DFT results

crystal	space group	functional	result
ordered Mg0.375Hg0.125Zn0.5Te	P3m1	PBEsol	single-crystal elastic constant C13 27.23 GPa; single-crystal elastic constant C33 79.55 GPa; single-crystal elastic constant C44 12.48 GPa; VRH Poisson's ratio 0.335; v_L (polycrystal) 3.478 km/s; polycrystalline shear wave velocity 1.734 km/s
FeAlH6 (iron aluminum hydride)	R-3	PBEsol	single-crystal elastic constant C13 32.69 GPa; single-crystal elastic constant C33 112.6 GPa; single-crystal elastic constant C44 22.46 GPa; maximum local spin moment 0.878 μ_B; VRH Poisson's ratio 0.282; v_L (polycrystal) 5.653 km/s
Ir-Pd compound IrPd	P4/mmm	PBEsol	single-crystal elastic constant C13 231.8 GPa; single-crystal elastic constant C33 391.3 GPa; single-crystal elastic constant C44 169.9 GPa; intraband plasma frequency ω_p (isotropic average) 7.764 eV; intraband plasma frequency ω_p (E ∥ ab) 7.809 eV; c-axis unscreened plasma energy 7.674 eV
BaPdLiGa	R3m	PBEsol	single-crystal elastic constant C13 21.71 GPa; single-crystal elastic constant C33 53.99 GPa; single-crystal elastic constant C44 7.56 GPa; VRH Poisson's ratio 0.353; v_L (polycrystal) 3.307 km/s; polycrystalline shear wave velocity 1.575 km/s